Computed values

With DFT (r2SCAN), we obtain for an O atom (bonded to 2 Ga and 1 Zn; 2.91 Å from the defect) at an O vacancy holding two H (charge 0; as two H on metals; the missing O was bonded to 2 Ga and 2 Zn; nearest metals Ga at 1.8 Å, Zn at 2.1 Å, Ga at 2.7 Å, Zn at 2.7 Å and Zn at 3.6 Å) in low-density amorphous InGaZnO4 (5.24 g/cm³) (remark: such values missed their lab check; a learned potential made the glass; includes a lasting rearrangement of the glass) a nuclear quadrupole coupling constant C_Q of ¹⁷O of 5.53 MHz and a quadrupole asymmetry parameter η of 0.71.